First-principles data

Within r2SCAN, an O atom (bonded to 4 In at 2.12 to 2.20 Å) in amorphous In-Ga-Zn oxide (In:Ga:Zn = 10:1:1) (defect-free, quenched sample 7) (remark: such values missed their lab check; a learned potential made the glass; the sign means little, as η is near 1) is found to have a ¹⁷O quadrupolar coupling constant C_Q of 1.61 MHz and an electric field gradient asymmetry parameter of 0.99.
Within rev-vdW-DF2, an ordered monolayer of the thiol C8H18S (R-SH → RS* + ½ H2, R = octyl) on bare Ru(10-10) (3.49 molecules per nm², 2 per cell) (remark: not checked against measurements) is found to have an energy change per molecule on reaction of the gas with the uncoated surface (negative if energy is released) of -2.99 eV, an areal reaction energy ΔE/A (uncoated surface and gas as reference, ΔE < 0 favorable) of -10.4 eV/nm² and a φ (uncoated substrate) of 5.04 eV.
Zr-O bond breaking by aqueous HF/H3O⁺ etchant in the Zr(OSiH3)2(OH)-OSiH3 cluster model of Zr silicate (explicit solvation by 3 extra waters, 1 molar etchant in preassociated form, bond from metal to entering group formed first) was studied in ωB97M-V/C-PCM//B3LYP-D4 (remark: this method missed its lab check; the change with temperature is unreliable; the metal has fewer neighbors than in many solids, so may react far more easily than its film; the metal may hold too few waters; ωB97M-V's barriers on metals are below measured ones; forms with a further bridge, which can be much lower, were left out), where its log10 of the Eyring rate constant per bond (s⁻¹) at 80 °C and 1 M preassociated etchant equals 8.6.
Within PBEsol, the band of the antisymmetric deformation of CH3 bonded to Si (6 modes per cell) at the reacting site before the step O-SiMe3* + AlMe2(OiPr) → O-AlMe(OiPr)* + SiMe4 (earlier: SiMe3(NMe2) binds at O-H and loses NMe2 as HNMe2) on (101) surface of α-cristobalite SiO2 with 4.9 Q³ silanols/nm² (in-plane cell area of 1.6 nm²) (remark: not checked against measurements) is found to have an out-of-plane IR intensity per cell of 11 km/mol.
Within HSE06, tellurium incorporated on the selenium sublattice (Te_{Se}) in cristobalite-like GeSe2 (space group I-42d, No. 122) is found to have a max. stable charge state q of 1 e.
Within HSE06, the sulfur–gallium complex (S_{Ge}–Ga_{Ge}) in diamond-cubic Ge (at the measured lattice, charge 0, spin 1/2, about C3v symmetry, nucleus: Ge with 3 Ge at 2.45 to 2.46 Å and 1 S at 2.48 Å, with the most spin, mean of 3 alike) (remark: the cell is far too small for this state; sensitive to the k-mesh; the isotropic part lacks core polarization) is found to have a principal HFCC A(⁷³Ge), smallest in magnitude of -48.4 MHz, an intermediate-magnitude principal value of the ⁷³Ge hyperfine tensor of -48.6 MHz and a principal component of A(⁷³Ge) with the largest absolute value of -64.3 MHz.
an M-phase (P21/c) Hf0.5Zr0.5O2 (-111) film with 6 layers of metal ions and vacuum on both sides (Hf and Zr in alternate planes, bare, doped with 1 Y for Hf and 1 interstitial H per 44 Å² cell, dopants in the middle layers) was studied in r²SCAN on r²SCAN+rVV10 geometries (remark: not checked against measurements), where its Y solution energy with bixbyite Y2O3 and H2O as sources and monoclinic HfO2 as sink equals 0.118 eV per Y and its magnitude of the doping-induced change in the vacuum-level step equals 0.17 eV.
Within r²SCAN+rVV10 on rescaled r²SCAN geometries, Br trapped at a vacancy of Si in NiSi (space group Pnma) (Br next to 6 Ni and 2 Si, including the vacancy's formation, Br taken from HBr with release of H2, removed Si referred to the pure element) (remark: not checked against measurements) is found to have an energy of solution ΔE_sol (ZPE not included) of 3.59 eV and a ZPE-corrected solution energy (ZPE from r2SCAN) of 3.59 eV.
an extra Br atom in amorphous W2N (in one cell, at the most stable site, with nearby atoms W 2.59, W 2.59, N 2.84, N 2.90, N 2.95, N 2.96, W 2.97 Å away, without zero-point energy) was studied in r2SCAN (remark: not checked against measurements; the glass itself settled at a site, which makes this unsure; a most stable site has a host atom moved to another place, and a lower one may have been missed; a learned potential made the glass), where its absorption energy per atom at the most stable site relative to Br2 gas equals 1.14 eV.
Within r²SCAN+rVV10//rev-vdW-DF2, CCO/RuAl(110) with mixed Al/Ru termination (remark: the same calculation in rev-vdW-DF2 missed its lab check; the slab's lower magnetic state isn't used) is found to have an energy of formation from CH4(g), H2O(g) and H2(g) of 3.23 eV.
The zinc–calcium complex (Zn_{Al}–Ca_{Al}) in wurtzite AlN (ground-state configuration in each charge state) was studied in r2SCAN (remark: not checked against measurements), where its charge-state transition level (0/-1) referenced to the VBM equals 0.51 eV, its pressure coefficient of the (0/-1) charge transition level with respect to the valence band edge equals 2 meV/GPa and its d[EC − ε(0/-1)]/dP equals 40 meV/GPa.
Within r2SCAN, an O atom (bonded to 3 Ga; 2.95 Å from the defect) at interstitial H (charge +1; as a hydroxyl; nearest metals Ga at 2.4 Å, Ga at 2.5 Å, Ga at 2.6 Å, In at 2.8 Å and Ga at 2.8 Å) in a-InGaO (In:Ga = 1:5) (remark: not checked against measurements; a learned potential made the glass; without the cell's charged background, about 0.2 eV higher per unit of positive charge; with the core hole its sign may differ) is found to have an initial-state O 1s core-level binding energy shift relative to the O average in the defect-free film of 0.76 eV and an initial-state oxygen 1s core-electron binding energy minus that of the same atom without the defect of 0.20 eV.
The reaction Cu* + Cl* + CH3CN(g) → Cu vacancy + CuCl(CH3CN)(g) at a top Cu atom (originally bonded to 3 Cl) on CuCl(110) (1.60 nm² cell) was studied in r²SCAN+rVV10 (remark: not checked against measurements; the whole slab distorted, so it may not be the real surface), where its ΔE_overall per atom removed equals 0.87 eV.
Within r2SCAN, an O atom (bonded to 1 Ga and 3 Zn; 3.26 Å from the defect) at an O vacancy (charge 0; the missing O was bonded to 2 Ga and 2 Zn; nearest metals Ga at 1.3 Å, Zn at 1.8 Å, Zn at 2.0 Å, Ga at 2.4 Å and Ga at 3.2 Å) in amorphous In-Ga-Zn oxide (In:Ga:Zn = 1:2:1) (remark: such values missed their lab check; a learned potential made the glass; includes a lasting rearrangement of the glass) is found to have a ¹⁷O quadrupolar coupling constant C_Q of -3.06 MHz and an electric field gradient asymmetry parameter of 0.57.
Within PBE0-D3(BJ) on r²SCAN+rVV10 geometries, one Kr atom in Al3O3N (amorphous) (remark: not checked against measurements; a learned potential made the glass) is found to have a solution energy E_sol at the lowest-energy site (gas-phase reference, negative = bound, median over 5 simulation cells) of 2.03 eV.
the gas-phase insertion SiCl(CH3)3 + SiF2 → CH3SiCl(CH3)SiF2CH3 was studied in ωB97X-D3(BJ), where its entropy of the singlet transition state relative to the separated reactants at 298 K and 1 bar equals -170.7 J/(mol K) and its ZPE contribution to ΔH‡ relative to the separated reactants on the singlet surface equals 5.2 kJ/mol.